{"formula": "Ni2GaSb", "sg": "Pmn21", "case": "(100) face, 3.6 Å film", "xc": "PBEsol", "⟨d_NN⟩ [angstrom]": 2.388, "slab thickness between the outermost nuclei [angstrom]": 2.979, "shortest interatomic distance d_min [angstrom]": 2.353}
{"formula": "ReSSe", "sg": "P-1", "case": "sheet, 2 layers", "xc": "PBE+D3(BJ)", "⟨d_NN⟩ [angstrom]": 2.414, "thickness between the outermost atoms [angstrom]": 9.954, "mean spacing of neighbouring layers [angstrom]": 6.163}
{"formula": "Ga2AlAs2Sb", "sg": "Imm2", "case": "(010) face, 10.3 Å film", "xc": "PBEsol", "⟨d_NN⟩ [angstrom]": 2.480, "slab thickness between the outermost nuclei [angstrom]": 9.057, "shortest interatomic distance d_min [angstrom]": 2.424}
{"formula": "InGa2Al3Sb6", "sg": "C2", "case": "(100) face, 6.7 Å film", "xc": "PBE", "⟨d_NN⟩ [angstrom]": 2.703, "slab thickness between the outermost nuclei [angstrom]": 5.235, "shortest interatomic distance d_min [angstrom]": 2.679}